We ran PW6B95-D3(BJ)//ωB97X-D3(BJ) on the entrance-channel complex of the gas-phase SiH3N(CH3)2 + TiCl4 → SiH2ClN(CH3)2 + TiHCl3 exchange reaction (calculated as a singlet) (remark: not checked against measurements) and found that its enthalpy at 298 K relative to the separated reactants is -47.3 kJ/mol.
We ran PBE0-D3(BJ)//ωB97X-D3(BJ) on the reactant complex of the gas-phase ligand exchange Rh(EtCp)(cod) + Al(CH3)3 → Rh(CH3)(cod) + Al(EtCp)(CH3)2 (singlet; cod: 1,5-cyclooctadiene) (remark: not checked against measurements) and found that its enthalpy at 298 K relative to the separated reactants is -42.7 kJ/mol.
We ran ωB97M-V//ωB97X-D3(BJ) on an intermediate of the gas-phase ligand exchange PtH2(MeCp)(CH3) + AlH3 → PtH3(MeCp) + AlH2(CH3) (singlet, with both the reactant and the product bonds) (remark: not checked against measurements) and found that its enthalpy at 298 K relative to the separated reactants is -20.1 kJ/mol.
When the reactant complex of the gas-phase protolysis CoCl2 + (CH3)3CNH2 → Co((CH3)3CNH)Cl + HCl (quartet) is calculated with ωB97M-V//ωB97X-D3(BJ) (remark: not checked against measurements), the enthalpy at 298 K relative to the separated reactants is -132.8 kJ/mol.
We ran r2SCAN-D4//ωB97X-D3(BJ) on the entrance-channel complex of the gas-phase HfH2Cl2 + BH3 → HfH3Cl + BH2Cl exchange reaction (calculated as a singlet) (remark: not checked against measurements) and found that its enthalpy at 298 K relative to the separated reactants is -242.2 kJ/mol.
We ran PBE0-D3(BJ)//ωB97X-D3(BJ) on the gas-phase adduct of PtF6 with PH3 preceding protonolysis to Pt(PH2)F5 and HF (triplet state) (remark: not checked against measurements; strong spin-orbit coupling is left out) and found that its enthalpy at 298 K relative to the separated reactants is -168.3 kJ/mol.
When the reactant complex of the gas-phase reaction HfCp2Cl2 + Si(NH2)4 → Hf(NH2)Cp2Cl + SiCl(NH2)3 (singlet; second reactant: a molecular model of an amino group; surface modeled: silicon nitride) is calculated with PBE0-D3(BJ)//ωB97X-D3(BJ) (remark: not checked against measurements), the enthalpy at 298 K relative to the separated reactants is -29.1 kJ/mol.
When the reactant complex (RC) for ScBr3 + (CH3)3CNH2 → Sc((CH3)3CNH)Br2 + HBr (protolysis, gas phase) (calculated as a singlet) is calculated with PBE0-D3(BJ)//ωB97X-D3(BJ) (remark: not checked against measurements), the enthalpy at 298 K relative to the separated reactants is -177.1 kJ/mol.
We ran r2SCAN-D4//ωB97X-D3(BJ) on the reactant complex of the gas-phase reaction Ru(C2H5)Cp(CO)2 + C6H5OH → Ru(OC6H5)Cp(CO)2 + C2H6 (singlet; second reactant: a molecular model of a phenolic hydroxyl; surface modeled: an oxidised carbon mask, or a resist) (remark: not checked against measurements) and found that its enthalpy at 298 K relative to the separated reactants is -22.4 kJ/mol.
When the product complex of the gas-phase reaction HfCp2Cl2 + Si(OSiH3)3 → HfCp2Cl + SiCl(OSiH3)3 (doublet; second reactant: a molecular model of an E′ centre, which is a threefold Si with an unpaired electron; surface modeled: silica) is calculated with PW6B95-D3(BJ)//ωB97X-D3(BJ) (remark: not checked against measurements; strong spin-orbit coupling is left out), the enthalpy at 298 K relative to the separated reactants is -83.4 kJ/mol.
When the exit-channel complex of the gas-phase Si(CH3)2(OCH3)2 + Al(CH3)3 → Si(CH3)3(OCH3) + Al(CH3O)(CH3)2 ligand exchange (calculated as a singlet) is calculated with ωB97M-V//ωB97X-D3(BJ) (remark: not checked against measurements), the enthalpy at 298 K relative to the separated reactants is -116.6 kJ/mol.
When the product complex of the gas-phase abstraction Ir(Me-amd)(CO)2 + O → Ir(CH3NC(CH3)NCH2)(CO)2 + OH (triplet; Me-amd: N,N'-dimethylacetamidinate) is calculated with PBE0-D3(BJ)//ωB97X-D3(BJ) (remark: not checked against measurements), the enthalpy at 298 K relative to the separated reactants is -185.4 kJ/mol.
We ran PW6B95-D3(BJ)//ωB97X-D3(BJ) on a protonolysis intermediate (PtF6 + CH3OH → Pt(CH3O)F5 + HF, gas phase) (triplet, whose only reacting bonds are the old Pt-F and the new H-F) (remark: not checked against measurements; strong spin-orbit coupling is left out) and found that its enthalpy at 298 K relative to the separated reactants is -51.6 kJ/mol.
We ran ωB97M-V//ωB97X-D3(BJ) on the exit-channel complex of the protolysis AlCl2F(g) + HF(g) → AlClF2(g) + HCl(g) (calculated as a singlet) (remark: not checked against measurements) and found that its enthalpy at 298 K relative to the separated reactants is -69.3 kJ/mol.
We ran PBE0-D3(BJ)//ωB97X-D3(BJ) on the product complex of the gas-phase ligand exchange RhF6 + Ga(CH3)3 → Rh(CH3)F5 + Ga(CH3)2F (quartet) (remark: not checked against measurements) and found that its enthalpy at 298 K relative to the separated reactants is -466.9 kJ/mol.
We ran ωB97M-V//ωB97X-D3(BJ) on the bound product complex of Pt(acac)2 reacting with BCl3 in the gas phase to Pt(acac)Cl and BCl2OC(CH3)(CHC(CH3)(O)) (singlet; acac: acetylacetonate) (remark: not checked against measurements) and found that its enthalpy at 298 K relative to the separated reactants is -142.1 kJ/mol.
When the reactant complex of the gas-phase oxidative addition Rh(EtCp)(CO) + SiH2Cl2 → Rh(SiH2Cl)(EtCp)Cl(CO) (calculated as a singlet) is calculated with PBE0-D3(BJ)//ωB97X-D3(BJ) (remark: not checked against measurements), the enthalpy at 298 K relative to the separated reactants is -73.8 kJ/mol.
When the exit-channel complex of the gas-phase GaHF2 + SiH4 → GaH2F + SiH3F ligand exchange (calculated as a singlet) is calculated with ωB97M-V//ωB97X-D3(BJ) (remark: not checked against measurements), the enthalpy at 298 K relative to the separated reactants is -77.9 kJ/mol.
We ran r2SCAN-D4//ωB97X-D3(BJ) on an intermediate minimum on the potential energy surface for the gas-phase oxidative addition Ru(CH2CHCH2)2 + N2H4 → Ru(CH2CHCH2)2(NH2)2 (singlet, with both the reactant and the product bonds) (remark: not checked against measurements) and found that its enthalpy at 298 K relative to the separated reactants is -97.5 kJ/mol.
When the reactant complex of the gas-phase reaction Mo(MeCp)(CO)(NO) + Si(OH)(CH3)(OSiH3)2 → MoH(OSi(CH3)(OSiH3)2)(MeCp)(CO)(NO) (singlet; second reactant: a molecular model of a silanol beside a methyl; surface modeled: a low-k organosilicate) is calculated with PBE0-D3(BJ)//ωB97X-D3(BJ) (remark: not checked against measurements), the enthalpy at 298 K relative to the separated reactants is -181.2 kJ/mol.
When the product complex of the gas-phase ligand exchange Mo((CH3)3CN)2Cl2 + AlH3 → MoH((CH3)3CN)2Cl + AlH2Cl (calculated as a singlet) is calculated with PBE0-D3(BJ)//ωB97X-D3(BJ) (remark: not checked against measurements), the enthalpy at 298 K relative to the separated reactants is -185.5 kJ/mol.
We ran ωB97M-V//ωB97X-D3(BJ) on the gas-phase adduct of Ni(OH)Cl with H2O preceding protonolysis to Ni(OH)2 and HCl (triplet state) (remark: not checked against measurements) and found that its enthalpy at 298 K relative to the separated reactants is -76.1 kJ/mol.
When the Mo(C6H6)(CO)2···H2O precursor complex on the gas-phase oxidative-addition pathway to MoH(C6H6)(OH)(CO)2 (calculated as a singlet) is calculated with r2SCAN-D4//ωB97X-D3(BJ) (remark: not checked against measurements), the enthalpy at 298 K relative to the separated reactants is -82.8 kJ/mol.
When an intermediate of the gas-phase protolysis Pt(CH3)3Cp + HI → Pt(CH3)2CpI + CH4 (multiplicity = 1, with the newly formed H-C bond, the pre-existing Pt-C bond and no other reacting bond) is calculated with r2SCAN-D4//ωB97X-D3(BJ) (remark: not checked against measurements), the enthalpy at 298 K relative to the separated reactants is 81.8 kJ/mol.
When the reactant complex of the gas-phase protolysis Sc(OH)2Br + H2O → Sc(OH)3 + HBr (singlet) is calculated with PW6B95-D3(BJ)//ωB97X-D3(BJ) (remark: not checked against measurements), the enthalpy at 298 K relative to the separated reactants is -96.3 kJ/mol.
We ran PW6B95-D3(BJ)//ωB97X-D3(BJ) on the reactant complex of the gas-phase protolysis Cu(hfac)(vtms) + H2O2 → Cu(vtms)(OOH) + Hhfac (singlet; Hhfac: hexafluoroacetylacetone (enol), hfac: hexafluoroacetylacetonate, vtms: vinyltrimethylsilane, SiC5H12) (remark: not checked against measurements) and found that its enthalpy at 298 K relative to the separated reactants is -31.0 kJ/mol.
When the exit-channel complex of the gas-phase Nb(CH3O)5 + AlCl3 → Nb(CH3O)4Cl + Al(CH3O)Cl2 ligand exchange (calculated as a singlet) is calculated with PBE0-D3(BJ)//ωB97X-D3(BJ) (remark: not checked against measurements), the enthalpy at 298 K relative to the separated reactants is -243.2 kJ/mol.
When the pre-reaction complex of the gas-phase protonolysis Ta(N(CH3)2)5 + N2H4 → Ta(N(CH3)2)4(NH2NH) + HN(CH3)2 (calculated as a singlet) is calculated with ωB97M-V//ωB97X-D3(BJ) (remark: not checked against measurements), the enthalpy at 298 K relative to the separated reactants is -55.4 kJ/mol.
When the precursor complex for gas-phase conversion of WCl5 and SiH3OH into W(OSiH3)Cl4 and HCl (doublet; second reactant: a molecular model of a lone silanol, in its smallest model; surface modeled: silica) is calculated with PBE0-D3(BJ)//ωB97X-D3(BJ) (remark: not checked against measurements; strong spin-orbit coupling is left out), the enthalpy at 298 K relative to the separated reactants is -65.8 kJ/mol.
We ran PW6B95-D3(BJ)//ωB97X-D3(BJ) on an intermediate in the gas-phase ligand metathesis NiCl2 + Al(C2H5)3 → Ni(C2H5)Cl + Al(C2H5)2Cl (triplet electronic state, with both the bonds the reaction breaks and those it forms) (remark: not checked against measurements) and found that its enthalpy at 298 K relative to the separated reactants is -163.6 kJ/mol.
When the exit-channel complex of the gas-phase PtH2F4 + BH3 → PtH3F3 + BH2F ligand exchange (calculated as a singlet) is calculated with ωB97M-V//ωB97X-D3(BJ) (remark: not checked against measurements; strong spin-orbit coupling is left out), the enthalpy at 298 K relative to the separated reactants is -251.5 kJ/mol.
When an intermediate in the gas-phase ligand metathesis ReCl5 + AlH(CH3)2 → ReHCl4 + Al(CH3)2Cl (triplet, with both the old and the new bonds, off the path) is calculated with PW6B95-D3(BJ)//ωB97X-D3(BJ) (remark: not checked against measurements; strong spin-orbit coupling is left out), the enthalpy at 298 K relative to the separated reactants is -165.7 kJ/mol.